DFT results

Task: estimate the HISS result for F on O's site in amorphous In-Ga-Zn oxide (In:Ga:Zn = 4:2:3) (at an O site originally bonded to In at 2.07 Å, In at 2.10 Å, In at 2.17 Å) (remark: a learned potential made the glass; not checked against measurements; one site in one model; the ion has left its site, so it's more like an interstitial near a neutral vacancy).
Answer: (+1/−1) charge transition level below the CBM -0.63 eV